When La-doped wurtzite Al0.75Sc0.25N with La on 8.33% of cation sites ((0001) film, ε_xx = ε_yy = -3%, single SQS cell (Al32Sc12La4N48)) is calculated with DFT (PBEsol) (remark: not checked against measurements), the lattice constant a is 3.198 Å and the lattice constant c is 5.235 Å.